Calculated properties

We ran r²SCAN on Sc3Hf6Ir6PdPt2Bi3Sb6 (Imm2) and found that its shear modulus G is 65 GPa and its E is 170 GPa.
We ran r²SCAN on the magnesium niobium oxide Mg3Nb2O8 (C2/m) and found that its shear modulus G is 57 GPa and its E is 147 GPa.